crystal  space group  system  theory  magnetic moment per atom [μB/atom]
IrCo  P-3m1  (10-10) surface, 6.9 Å film  r2SCAN meta-GGA  1.10